1. germanium (100) surface in the 2×1 reconstruction with one fluorine atom at each end of every dimer, etch step (*Ge)2(*GeF)GeF + H2O(g) + H2O(g) → (*Ge)2(*GeF)Ge(OH) + HF(g) + H2O(g) (H2O replacing F, with a second H2O as the proton's relay), simulation cell of 1.28 nm²: transition-state theory on RPBE//r2SCAN+rVV10 (remark: r2SCAN+rVV10 missed its lab check on barriers; the products lie above the transition state) log10 of the rate constant of crossing the barrier in s⁻¹ (from the adsorbed state, 25 °C) 9.6, log10 of the rate constant of crossing the barrier in s⁻¹ (from the adsorbed state, 250 °C) 10.5
2. Ru$_{48}$Mo$_{12}$N$_{40}$ with an amorphous structure, melt-and-quench method: GGA-PBEsol (remark: some light atoms bonded to each other; not fully relaxed; a learned potential made the glass) shortest distance from Mo to the nearest Mo 2.69 Å, shortest distance from Mo to the nearest N 1.87 Å, shortest distance from Mo to the nearest Ru 2.43 Å, shortest distance from N to the nearest N 1.22 Å, shortest distance from N to the nearest Ru 1.87 Å, shortest distance from Ru to the nearest Ru 2.36 Å
3. fully NH-covered TiN(111), with NH on the N sites that continue the bulk lattice, C atom (in C7H13N2Ti; bonded to H, 2 C and Ti; one of 5 alike) of the adsorbed product of the step N-Ti(C5H5)(NMe2)2* + NH3 → N-Ti(C5H5)(NH2)(NMe2)* + HNMe2 (earlier: TiCp(NMe2)3 binds at N-H and loses NMe2 as HNMe2), at a coverage of 1.08/nm²: RPBE ΔSCF on r2SCAN+rVV10 geometries (remark: not checked against measurements; an idealized termination; the product may have lower forms; the hole is probably overscreened in this small cell; a charge-transfer final state, so the main line may lie higher) core-level C 1s binding-energy shift (relative to C bonded to H, 2 C and Ti in gaseous TiCp(NMe2)3, after adding the adsorbate-free surface's work function) -1.84 eV
4. amorphous LaAlO3, reaction La-O + HBr → La-Br + H-O of one molecule with one La-O bond, at one 2.67 Å bond picked as typical, with the attacked La bonded to 7 O, and the leaving O to 1 Al and 3 La at angles of 100°, 102° and 103° to the bond: PBE0-D3(BJ) on r2SCAN+rVV10 geometries (remark: a learned potential made the glass) computed gap of the cell at Γ (before the molecule comes) 6.00 eV
5. Si$_{0.5}$Ge$_{0.5}$(100) with Si-bonded OH and Ge-bonded H on each dimer, placed on alternate sides of the row, recoil ejection of Si(OH) from the surface, kick along the outward surface normal applied to Si(OH) as a unit, 2 Si-Si and 1 Si-Ge surface bonds, Si 2.18 Å beneath the topmost atom, 1.22 nm² supercell, T = 0 K: PBEsol on r2SCAN geometries (remark: not checked against measurements) frozen-atom removal energy (to take neutral Si(OH) far away with every atom frozen) 6.09 eV
6. hexagonal BN, pair made of a carbon dopant on a boron site and a vacancy on the boron sublattice, at the measured lattice, charge 0, Cs symmetry, local vibrational mode: the only one, mainly a stretch of N-C: RPBE (remark: may lie within the host's longitudinal optical band) harmonic wavenumber 1547 cm-1
7. S_N substitutional defect near the Si$_3$N$_4$/GaN interface, polar-face model, 3.9 Å inside GaN from interface 1, Si$_3$N$_4$/GaN on the (0001) Ga face: r²SCAN (remark: one site in one model; shallow levels aren't counted) stable charge across the gap of GaN 1 e
8. amorphous Si$_2$N$_2$O with 1.7 NH$_2$/nm², 3.4 OH/nm² and 3.4 NH/nm², band of the Si-O stretch of OH bonded to Si (the higher in wavenumber of 2 such; 3 modes per cell), in-plane cell area of 1.2 nm²: GGA-PBEsol (remark: not checked against measurements; one small patch, and a learned potential made the glass; rough, from few k-points) infrared intensity (per cell, summed over both in-plane directions) 490 km/mol